When a neutral Nb antisite on the Ta site (site 1 of 2) in Ta$_3$NbC$_4$ (space group Cmmm, no. 65) (32-atom supercell) is calculated with optB88-vdW, the N(E) within ~0.4 eV of E$_F$ is 0.330 states/eV per atom.
We ran RPBE on a Cl atom occupying an O lattice site (4-fold site) in InFeO$_3$ (space group P6$_3$/mmc, no. 194) (doped with 16.7% chlorine) (remark: doubtful: it relaxed to a cell whose proportions differ from the given one's by over 8%) and found that its N(E) within ~0.4 eV of E$_F$ is 0.390 states/eV per atom, its electron spin polarization in an energy window around E$_F$ is -93.59 %, its net μ$_{spin}$ per cell is 9.087 Bohr magnetons and its max. atomic spin moment m$_s$ is 3.911 Bohr magnetons.
When HfTaNbVC4 (space group R3m) is calculated with GGA-PBEsol, the N(E) within ~0.4 eV of E$_F$ is 0.370 states/eV per atom.
When Cu$_2$As (space group P4/nmm, no. 129) is calculated with GGA-PBEsol, the N(E) within ~0.4 eV of E$_F$ is 0.302 states/eV per atom.